First-principles data

We ran r2SCAN+U+rVV10 on Tl<sub>22</sub>Cu<sub>8</sub>ScMoBr<sub>48</sub> [P-1] and found that its rigidity modulus is 9 GPa and its Young's modulus is 24 GPa.
We ran r²SCAN on Ca<sub>3</sub>Ag<sub>3</sub>Zn<sub>8</sub> [Immm] and found that its rigidity modulus is 28 GPa and its Young's modulus is 73 GPa.
We ran r²SCAN on Ta<sub>4</sub>CrSi<sub>3</sub> [I4/mcm] and found that its rigidity modulus is 119 GPa and its Young's modulus is 299 GPa.
When Mn6C3Sb2 [P42/m] is calculated with r²SCAN, the rigidity modulus is 46 GPa and the Young's modulus is 122 GPa.